Computed values

Calculations on Li₂MgH₄ in Cmmm with r2SCAN meta-GGA yield a formation energy of -0.34 eV per atom.
With r2SCAN meta-GGA, we obtain for EuSi(PO₄)₂ in C2/m a formation energy of -2.78 eV per atom.
Calculations on Ag3Ca2F13 in P-1 (no spin) with r2SCAN meta-GGA yield a formation energy of -2.18 eV per atom.
With r²SCAN+rVV10, we obtain for TlCuSe in Cmcm a formation energy of -0.20 eV per atom. Experiment gives TlCuSe (P4/nmm) a formation enthalpy of -80.5 kJ/mol (298 K, EMF).